{"compound": "InGa7Se6S2", "space_group": "P3m1", "system": "under uniaxial strain of +1% in the [11-20] direction", "method": "r2SCAN+D3(BJ)", "mean lateral strain ε_lat [%]": -0.249}
{"compound": "HfNbZnIn", "space_group": "P4mm", "method": "HSE03", "DOS within ~0.2 eV of EF [states/eV per atom]": 0.426, "⟨vF⟩ [10⁵ m/s]": 4.884, "arithmetic mean of the Voigt and Reuss shear moduli [GPa]": 60.85, "Young's modulus (Voigt–Reuss–Hill average) [GPa]": 156.8, "elastic constant C11 [GPa]": 216.5, "elastic constant C12 [GPa]": 85.43}
{"compound": "Sr2MnSnO6", "space_group": "I4/m", "system": "using the Sr2TiSnO6 cell parameters", "method": "HSE06", "net magnetic moment μ [μB/atom]": 0.30}
{"compound": "Nb3Au", "space_group": "P4/mmm", "method": "WC", "DOS within ~0.2 eV of EF [states/eV per atom]": 0.965, "⟨vF⟩ [10⁵ m/s]": 3.636, "free-carrier plasma energy averaged over all directions [eV]": 5.120, "intraband plasma energy for polarisation parallel to the basal plane [eV]": 4.906, "c-axis Drude plasma frequency [eV]": 5.521, "direction-averaged resistivity scaling figure of merit (ρ0λ) [10⁻¹⁶ Ω m²]": 8.853}
{"compound": "Mg3Zn3S4Se2", "space_group": "P4mm", "system": "using the Mg3Cd3S4Se2 cell parameters", "method": "GW (G0W0@HSE06)", "calculated energy band gap [eV]": 1.59}
{"compound": "Ca2InGaN2", "space_group": "P4mm", "method": "PET-OMat-S (machine-learned potential)", "wavenumber of the lowest-lying optical phonon at the Brillouin zone centre (negative if imaginary) [cm^-1]": 105.0}
{"compound": "TaNb3AsN3", "space_group": "Pmm2", "method": "GGA-PBEsol", "V/N [Å³ per atom]": 12.3}
{"compound": "Hg6S3SeTe2", "space_group": "P3m1", "method": "GGA-PBEsol", "remark": "without LO-TO splitting", "highest-frequency Γ mode without LO–TO splitting [cm^-1]": 267}